1. triclinic Mg4ZnSSe4 (P1), uniaxially strained by -3% along [001]: GLLB-SC electron effective mass 0.24 m_0
2. trigonal Ti2ZrSe5Te (P3m1), +3% (0001) biaxial strain: HSE06 calculated band-gap energy 0.0 eV
3. triclinic Co2Cu2Ni (P1): optPBE-vdW calculated band-gap energy 0.0 eV
4. Ag2TeCl6 (R-3), +0.5% biaxial strain in the (11-20) plane: HSE06+D3(BJ) calculated band-gap energy 3.5 eV